Q: What does DFT-r2SCAN give for Ir4PbGe3 (Pm) (remark: doubtful: the cell and its end members may not have kept one structure)?
A: The energy of mixing from IrGe and IrPb in the Pnma structure is 59.55 meV/atom.